{"formula": "AuNSr6", "sg": "C2/m", "case": "neutral interstitial strontium (Sr(i)), 32-atom supercell", "xc": "SOGGA", "density of states within about 0.4 eV of the Fermi energy [states/eV per atom]": 0.812}
{"formula": "TiV3 (001)", "sg": "P4/nmm", "case": "film 12.5 angstroms in thickness", "xc": "vdW-DF-C09", "remark": "doubtful: it includes the strain energy of another functional's geometry", "E_surf [J/m^2]": 1.9}
{"formula": "Ag2InY3", "sg": "P4/mmm", "xc": "SevenNet-l3i5 (machine-learned potential)", "bulk modulus K [GPa]": 62}
{"formula": "K2O6RuTi", "sg": "Fm-3m", "case": "neutral boron interstitial defect (B(i)), vs. pure elements, 40 atoms/cell", "xc": "PBEsol", "remark": "doubtful", "ΔEf [eV]": -2.9}
{"formula": "BaNi4O8", "sg": "R-3m", "case": "manganese dopant on a nickel site (Mn(Ni)) (site 1 of 2), 1/8 substitution", "xc": "r2SCAN", "remark": "doubtful: the cells may differ in a second way, such as a distortion that only some of them made, so their differences needn't come from the stated change", "density of states within about 0.4 eV of the Fermi energy [states/eV per atom]": 0.281, "spin polarisation near the Fermi level [%]": 55.21}
{"formula": "Ca2SCl2", "sg": "R-3m", "xc": "r2SCAN+D3(BJ)", "V/N [A^3/atom]": 26}
{"formula": "Sr2CuO3 (distrontium cuprate)", "sg": "Immm", "case": "carbon dopant on an oxygen site (C(O)) (next to 2 Cu), x_C = 16.7%", "xc": "PBEsol", "density of states within about 0.4 eV of the Fermi energy [states/eV per atom]": 0.381}
{"formula": "O4PuSr", "sg": "R-3m", "case": "nitrogen dopant on an oxygen site (N(O)) (4-fold site), 1/16 substitution", "xc": "PBEsol+U", "total spin magnetic moment of the cell [μB]": 7.001, "maximum site-projected spin moment [μB]": 2.644}
{"formula": "Nb2PbSn3", "sg": "Fdd2", "xc": "PBEsol", "ΔEf [eV/atom]": -0.1}
{"formula": "CrIr2Pd", "sg": "R-3m", "case": "(11-20) surface, 8.0 Å film", "xc": "PBEsol", "density of states within about 0.2 eV of the Fermi energy [states/eV per atom]": 0.980}
{"formula": "Hf2Sn2S5Se3", "sg": "P3m1", "case": "As substituting for S (site 4 of 5), 1 in 15", "xc": "HSE06+D3(BJ)", "computed E_LUMO − E_HOMO [eV]": 0.000}
{"formula": "Cl2Mg2Te", "sg": "R-3m", "case": "bismuth dopant on a tellurium site (Bi(Te)), 1/7 substitution", "xc": "r2SCAN+D3(BJ)", "substitution energy E_sub [eV]": 2.4}
{"formula": "ordered W1.5Mo0.5Cr (101)", "sg": "P4/mmm", "case": "film 8.7 angstroms in thickness", "xc": "HSE06", "computed band gap Eg [eV]": 0.0}
{"formula": "Ca2Pb", "sg": "Pnma", "case": "(100) surface, 7.4 Å film", "xc": "LDA", "remark": "doubtful: it includes the strain energy of another functional's geometry", "E_surf [J/m^2]": 0.8}
{"formula": "AlBN2 (100)", "sg": "P-4m2", "case": "film 7.0 angstroms in thickness", "xc": "LDA", "conduction band minimum below the vacuum level [eV]": 3.7}
{"formula": "AuPdSb2", "case": "slab cut parallel to the (10-10) plane, with a thickness of about 15 Å", "xc": "optB86b-vdW", "density of states within about 0.2 eV of the Fermi energy [states/eV per atom]": 0.462}
{"formula": "OS2Y2", "sg": "P21/c", "case": "bromine dopant on a sulfur site (Br(S)) (5-fold site), 1/16 substitution", "xc": "DD-RSH-CAM", "computed largest eigenvalue gap in the neighborhood of the Fermi level [eV]": 3.180, "total spin magnetic moment of the cell [μB]": 1, "maximum site-projected spin moment [μB]": 0.107}
{"formula": "Pb6S5Te", "sg": "P2/m", "xc": "r2SCAN", "ΔEf [eV/atom]": -0.6}
{"formula": "AlAu3Pd4", "sg": "I4/mmm", "xc": "EAM (force field)", "remark": "doubtful: it relaxed to a cell whose proportions differ from the given one's by over 8%", "isotropic shear modulus μ (Hill approximation) [GPa]": 37.72, "E_Hill [GPa]": 104.9, "second-order elastic constant C11 [GPa]": 193.4, "second-order elastic constant C12 [GPa]": 147.3, "second-order elastic constant C13 [GPa]": 145.6, "second-order elastic constant C33 [GPa]": 183.9}
{"formula": "Sc6Se5 (110)", "sg": "C2/m", "case": "film 10.8 angstroms in thickness", "xc": "r2SCAN+rVV10", "density of states within about 0.2 eV of the Fermi energy [states/eV per atom]": 0.697}
{"formula": "KEuPdO3", "sg": "C2/m", "xc": "HSE06", "computed largest eigenvalue gap in the neighborhood of the Fermi level [eV]": 2.161, "computed E_LUMO − E_HOMO [eV]": 2.161, "maximum site-projected spin moment [μB]": 5.973}
{"formula": "LaGa6", "sg": "P4/nbm", "xc": "TM", "computed band gap Eg [eV]": 0.0}
{"formula": "CHfSZr", "sg": "R3m", "xc": "MACE-MPA-0 (machine-learned potential)", "ΔEf [eV/atom]": -1.4}
{"formula": "MgHfNiZn", "sg": "F-43m", "case": "Cd substituting for Mg, 1 in 8", "xc": "PBEsol", "density of states within about 0.4 eV of the Fermi energy [states/eV per atom]": 0.519}
{"formula": "tetragonal magnesium orthotitanate", "case": "arsenic dopant on a magnesium site (As(Mg)) (6-fold site), 1/8 substitution", "xc": "r2SCAN+D3(BJ)", "substitution energy E_sub [eV]": 6.6}
{"formula": "CoFe12NiPt2", "sg": "I4/mmm", "xc": "r2SCAN", "V/N [A^3/atom]": 12}
{"formula": "O11Sr4Ti4", "sg": "Pmm2", "case": "phosphorus dopant on an oxygen site (P(O)) (site 1 of 5), 1/22 substitution", "xc": "PBEsol", "remark": "doubtful", "substitution energy E_sub [eV]": 5.5}
{"formula": "S8Ta2VW", "sg": "Pmm2", "case": "neutral tantalum vacancy (Vac(Ta)) (site 2 of 2), 24-atom supercell", "xc": "PBEsol", "density of states within about 0.4 eV of the Fermi energy [states/eV per atom]": 0.531, "total spin magnetic moment of the cell [μB]": 0.000, "maximum site-projected spin moment [μB]": 0.000}
{"formula": "AlKO4Si", "sg": "I-4", "case": "neutral aluminum vacancy (V(Al)), vs. pure elements, 28 atoms/cell", "xc": "PBEsol", "ΔEf [eV]": 13.5}
{"formula": "AgCuIn4", "sg": "Fmmm", "xc": "OFR2", "density of states within about 0.4 eV of the Fermi energy [states/eV per atom]": 0.358}
{"formula": "CaGaI3", "sg": "C2/m", "xc": "HSE06", "computed largest eigenvalue gap in the neighborhood of the Fermi level [eV]": 3.735, "computed E_LUMO − E_HOMO [eV]": 3.735}
{"formula": "ScSnSr", "case": "slab cut parallel to the (100) plane, ca. 7 Å thick, in the ordered crystal's own setting, outermost Sc sites occupied by Zr", "xc": "rev-vdW-DF2", "computed band gap Eg [eV]": 0.0}